Calculated properties

At the harmonic transition-state theory on RPBE//rev-vdW-DF2 level, HI* → H* + I* on Cl-precovered Ru(0001) (6.9 Cl/nm²) (1.02 nm² cell) shows a lg(k_rev/s⁻¹) at 300 °C, site-normalised, unit coverages of 2.7.

According to harmonic transition-state theory on rev-vdW-DF2, the reaction CH3NC(CH2)NCH2* → CH3NC(CH2)N* + CH2* on Al/Cu-terminated θ-CuAl2(101) (remark: this method missed its lab check on barriers; a lower minimum than the products' lies just after the saddle) has a lg(k_rev/s⁻¹) at 300 °C, site-normalised, unit coverages of -0.9.

According to harmonic transition-state theory on RPBE//rev-vdW-DF2, the reaction Ni(CH3CH(CH2)CH3)Cl* → Ni(CH3C(CH2)CH3)Cl* + H* on Al-terminated NiAl(100) (remark: a bond is so stretched that an adsorbate may be little more than its pieces; the barrier may be too low, as DFT didn't follow the whole path) has a lg(k_rev/s⁻¹) at 300 °C, site-normalised, unit coverages of 8.4.

According to harmonic transition-state theory on RPBE//rev-vdW-DF2, the bond scission of adsorbed BH2F that gives BH2* and F* on platinum (111) (remark: only an estimate, as no saddle converged; a reactant or product has no intact minimum) has a lg(k_rev/s⁻¹) at 300 °C, site-normalised, unit coverages of 13.1.

At the harmonic transition-state theory on optB88-vdW//rev-vdW-DF2 level, the reaction HCHO* → CH2* + O* on Mo(110) precovered with 2.3 acac per nm² (1.75 nm² cell, acac: acetylacetonate) (remark: the same calculation in rev-vdW-DF2 missed its lab check on clean surfaces' barriers; the layer rearranges into a lower form than its reference; the layer has a lower arrangement that the search missed) shows a lg(k_rev/s⁻¹) at 300 °C, site-normalised, unit coverages of -6.7.

According to harmonic transition-state theory on rev-vdW-DF2, the reaction Si2H6* + F* → SiH3SiH2* + HF* on Si-terminated tetragonal MoSi2(112) precovered with 14.5 F per nm² (1.24 nm² cell) (remark: this method missed its lab check on clean surfaces' barriers; the surface itself rearranges; an adsorbed state may be short-lived; the layer rearranges into a higher form than its reference, and a lower one may exist; the layer has a lower arrangement that the search missed; the barrier may be too high, as the path starts above the reactants' lowest state; may include a further rebuilding of the surface) has a lg(k_rev/s⁻¹) at 300 °C, site-normalised, unit coverages of 0.5.

At the harmonic transition-state theory on optB88-vdW//rev-vdW-DF2 level, the reaction SiH3Cl* → SiH2Cl* + H* on Si-terminated MnP-type RhSi(011) (axes b < a < c) precovered with 4.4 CH2CHCH2 per nm² (1.58 nm² cell) (remark: the same calculation in rev-vdW-DF2 missed its lab check on clean surfaces' barriers; the layer rearranges into a higher form than its reference, and a lower one may exist; DFT didn't follow the whole path) shows a lg(k_rev/s⁻¹) at 300 °C, site-normalised, unit coverages of 1.2 and a log10 of the reactive sticking probability at 300 °C, assuming no blocking by the layer of -7.7.

According to harmonic transition-state theory on r2SCAN+rVV10//rev-vdW-DF2, the reaction Al(CH3)3* → Al(CH3)2* + CH3* on Al-terminated Al3Ta(110) precovered with 3.6 N(CH3)2 per nm² (1.4 nm² cell) (remark: the same calculation in rev-vdW-DF2 missed its lab check on clean surfaces' barriers; the layer rearranges into a higher form than its reference, and a lower one may exist; the saddle has no imaginary mode on a rigid slab; the barrier may be too low, as DFT didn't follow the whole path; the saddle is mainly another motion than the bond's breaking) has a lg(k_rev/s⁻¹) at 300 °C, site-normalised, unit coverages of 3.7.

According to harmonic transition-state theory on optB88-vdW//rev-vdW-DF2, the reaction SiBr3I* → SiBr3* + I* on Si/Ti-terminated C54-TiSi2(131) (axes a < b < c) (remark: the same calculation in rev-vdW-DF2 missed its lab check on barriers; it probably has a faster way to split; no saddle, as the path falls straight to the products) has a lg(k_rev/s⁻¹) at 300 °C, site-normalised, unit coverages of 0.8 and a log₁₀ of the surface reaction probability per collision from the gas phase at 300 °C of 0.0.

At the harmonic transition-state theory on RPBE//rev-vdW-DF2 level, *Al(CH3)2Cl + *RuCl4 → *Al(CH3)2Cl2 + *RuCl3 on the mixed Al/Ru-terminated RuAl(110) surface (remark: a bond is so stretched that an adsorbate may be little more than its pieces; close to its periodic image, so may depend on the cell's size; only an estimate, as no saddle converged; further bonds break past the saddle) shows a lg(k_rev/s⁻¹) at 300 °C, site-normalised, unit coverages of 2.7.

According to harmonic transition-state theory on RPBE//rev-vdW-DF2, the splitting of surface-bound SiH3CH3 into adsorbed SiH2CH3 and one hydrogen adatom on the silicon-terminated (110) face of Mo3Si precovered with 5.9 iodine atoms per square nanometer (1.35 nm² cell) (remark: the layer rearranges into a higher form than its reference, and a lower one may exist; getting through the layer probably has a higher barrier) has a lg(k_rev/s⁻¹) at 300 °C, site-normalised, unit coverages of 11.4 and a log10 of the reactive sticking probability at 300 °C, assuming no blocking by the layer of -15.1.

At the harmonic transition-state theory on rev-vdW-DF2 level, CoCl2* → CoCl* + Cl* on Al-precovered Al/Co-terminated CoAl(110) (14.3 Al/nm²) (0.91 nm² cell) (remark: this method missed its lab check on clean surfaces' barriers; the surface itself rearranges; an adsorbed state may be short-lived) shows a lg(k_rev/s⁻¹) at 300 °C, site-normalised, unit coverages of 9.6.